DFT-r2SCAN run on YLaC₄ (C2/m) finished: unscreened Drude plasma frequency ħω_p = 5.85 eV, minimum Drude plasma frequency over polarization directions = 5.29 eV, lowest plasmon frequency = 3.17 eV, transparency bandwidth above the plasmon resonance = 0.00 eV, plasmonic figure of merit −ε′/ε″ at 633 nm = 5.4, α_s (opaque sample) = 23 %